{"compound": "N₂S₃Cl₂", "space_group": "P2₁, monoclinic", "system": "sheet, 1 layer", "method": "rVV10", "remark": "doubtful", "ionization energy [eV]": 6.16}
{"compound": "ordered Ta₂.₅Nb₁.₅CN", "space_group": "P3m1, trigonal", "system": "neutral C vacancy (site 2 of 2), 48-atom cell, from the pure elements", "method": "rMS-RPBEl", "remark": "doubtful: it includes the strain energy of another functional's geometry", "defect formation energy [eV]": 2.85}